Simulation summary

| formula | symmetry | system | method | remark | ⁵⁹Co principal A value of smallest magnitude [MHz] | cobalt-59 hyperfine coupling tensor eigenvalue with the second-largest absolute value [MHz] | largest-magnitude principal value of the ⁵⁹Co hyperfine tensor [MHz] | core-polarisation part of A_iso(⁵⁹Co) [MHz] |
|---|---|---|---|---|---|---|---|---|
| 4H-carborundum | P6₃mc | Co on the Si site, 4H polytype, charge -1, spin 2, on the hexagonal site of Si, about Cs symmetry, nucleus: Co with 4 C at 1.98 to 2.00 Å, part of the defect and with the most spin | HSE06 hybrid DFT | transition-metal guests' couplings missed their lab check; the ground state is unsure; the orbital term is left out, and may be large | -9.01 | -131 | -132 | -166 |